DFT results

MS2 run on NaAlO2 (space group P63/mmc) (remark: doubtful) finished: hole mass (harmonic mean over directions) = 1.055 m_e
mBEEF run on monoclinic C7H8N4Te (space group P2_1, monoclinic), (010) biaxial strain, ε = -3% finished: hole mass (harmonic mean over directions) = 5.284 m_e
TM run on InAl2P3 (space group C2/m), at 1.5 GPa (remark: doubtful) finished: hole mass (harmonic mean over directions) = 0.371 m_e
OFR2 run on tetragonal BaZrSn2O6 (space group P4mm, tetragonal) finished: hole mass (harmonic mean over directions) = 1.894 m_e
WC run on monoclinic MgCuGaTe3 (space group Cm, monoclinic) (remark: doubtful) finished: hole mass (harmonic mean over directions) = 0.181 m_e
r2SCAN run on tetragonal CuInBr4 (space group I-4, tetragonal) (remark: doubtful) finished: hole mass (harmonic mean over directions) = 2.390 m_e
optB88-vdW run on tetragonal Al4C2SSe (space group I-4, tetragonal) finished: hole mass (harmonic mean over directions) = 0.447 m_e
r2SCAN run on rhombohedral ZnSnS3 (space group R-3, rhombohedral) finished: hole mass (harmonic mean over directions) = 0.548 m_e
HSE06 run on 3R-LaCuO2, (10-10) biaxial strain, ε = -0.8% (remark: doubtful) finished: hole mass (harmonic mean over directions) = 2.895 m_e
TM run on monoclinic C10H18 (space group P2_1/c, monoclinic), at a pressure of 0.5 GPa (remark: doubtful) finished: hole mass (harmonic mean over directions) = 2.705 m_e
HSE06 run on cubic LaAlF6 (space group Fm-3m, cubic) (remark: doubtful) finished: hole mass (harmonic mean over directions) = 5.856 m_e
WC run on tetragonal LaBiAl2O6 (space group P4/mmm, tetragonal) (remark: doubtful) finished: hole mass (harmonic mean over directions) = 1.209 m_e
AK13 run on rhombohedral KLiNb2S6 (space group R3, rhombohedral) finished: hole mass (harmonic mean over directions) = 0.882 m_e
rev-vdW-DF2 run on orthorhombic plumbous chloride finished: hole mass (harmonic mean over directions) = 2.086 m_e
HSE06 run on trigonal BaGe2Te3 (space group P-3m1, trigonal), fixed BaSn2Te3 cell (remark: doubtful) finished: hole mass (harmonic mean over directions) = 0.588 m_e
AK13 run on orthorhombic Mg2ZnHgTe4 (space group Aem2, orthorhombic) finished: hole mass (harmonic mean over directions) = 0.456 m_e
SOGGA11 run on monoclinic C4H2N10O7 (space group Pc, monoclinic), at a pressure of 6 GPa finished: hole mass (harmonic mean over directions) = 3.257 m_e
r2SCAN run on monoclinic C4H6 (space group C2/m, monoclinic), (001) biaxial strain, ε = -2.25% (remark: doubtful) finished: hole mass (harmonic mean over directions) = 1.204 m_e
r2SCAN+D3(BJ) run on trigonal In3Ga5Se5S3 (space group P3m1, trigonal) finished: hole mass (harmonic mean over directions) = 0.383 m_e
SCAN run on hexagonal InLiO2 (space group P6_3/mmc, hexagonal), fixed YLiO2 cell (remark: doubtful) finished: hole mass (harmonic mean over directions) = 2.042 m_e
LDA run on trigonal Sr2MgSe3 (space group P-3m1, trigonal), fixed Sr2MgS3 cell finished: hole mass (harmonic mean over directions) = 0.340 m_e
rev-vdW-DF2 run on trigonal GeBi2Sb2Te7 (space group P3m1, trigonal) (remark: doubtful: the gap is so narrow that the bands may be inverted) finished: hole mass (harmonic mean over directions) = 0.061 m_e
LDA run on rhombohedral Mo2Se3Te (space group R3m, rhombohedral) finished: hole mass (harmonic mean over directions) = 1.170 m_e
r2SCAN+D3(BJ) run on orthorhombic C5BCl2MnO5 (space group Fdd2, orthorhombic), at a pressure of 2 GPa (remark: doubtful) finished: hole mass (harmonic mean over directions) = 7.070 m_e
PBEsol run on orthorhombic Cd4SSe3 (space group Pmm2, orthorhombic) finished: hole mass (harmonic mean over directions) = 0.182 m_e
SCAN run on rhombohedral Al4B3P3As4 (space group R3m, rhombohedral), -0.75% axial strain in the [0001] direction finished: hole mass (harmonic mean over directions) = 0.296 m_e
HSE06 run on rhombohedral BaBi2HfO6 (space group R3, rhombohedral), sheared by +2.25% between the [0001] and [1-100] axes (remark: doubtful) finished: hole mass (harmonic mean over directions) = 1.948 m_e
LDA run on trigonal Ga6Se5S (space group P3m1, trigonal) finished: hole mass (harmonic mean over directions) = 0.238 m_e
r2SCAN run on orthorhombic CsAuHgO2 (space group Cmme, orthorhombic) (remark: doubtful) finished: hole mass (harmonic mean over directions) = 2.113 m_e
PBEsol run on monoclinic Sr2Pb2Mg2P2BiSb (space group Cm, monoclinic), fixed Sr2Ca2Mg2P2BiSb cell finished: hole mass (harmonic mean over directions) = 0.408 m_e
HSE06+D3 run on monoclinic C7H4Cl2O (space group P2_1, monoclinic), (001) biaxial strain, ε = -3% (remark: doubtful) finished: hole mass (harmonic mean over directions) = 2.460 m_e
r2SCAN run on monoclinic CZSiS (Cu2ZnSiS4) (space group Pc, monoclinic), (001)-plane biaxial strain: -4.5%, cell clamped out of plane finished: hole mass (harmonic mean over directions) = 0.881 m_e, energy relative to the unstrained cell = 53.44 meV/atom, mean in-plane stress, positive in tension = -11.48 GPa